First-principles data

Al_Si substitution in amorphous HfO2 and amorphous SiO2 stacked between TiN(001) electrodes with 1.7 more O atoms per nm², 9.9 Å from the electrode's outer plane at interface 2 (with the amorphous SiO2) and 0.9 Å from the boundary between the oxides, in the amorphous SiO2, at a site bonded to 4 O, 8.6×10¹³ per cm²; r²SCAN (remark: one site in one model); charge state at the electrode's Fermi level: -1 e; number of Bader electrons that the electrode gains from the defect: -0.39; Bader charge of the Al atom: 2.59 e; length of the Al atom's shortest bond, to O: 1.700 Å
La-for-Hf substitution in a monoclinic HfO2(010) stack with TiN(001) electrodes on both sides and 3.7 extra O per nm², in m-HfO2, 5.9 Å from the outermost atomic plane of the electrode at interface 1, coordinated by 7 O, 9.4×10¹³ cm⁻²; HSE06 (remark: one site in one model); charge state at the electrode's Fermi level: -1 e; number of Bader electrons that the electrode gains from the defect: -0.41; length of the La atom's shortest bond, to O: 2.210 Å; Bader charge of the La atom: 2.17 e